Computed values

HfSi in Pnma, (011) surface, outer planes as cut: Si2/Hf2/Hf2/Si2 at depths of 0.0/0.8/1.6/2.4 Å, axes: 6.9 × 3.8 × 5.2 Å by r2SCAN+rVV10//rev-vdW-DF2 (remark: not checked against measurements) -> surface formation energy 2.3 J/m2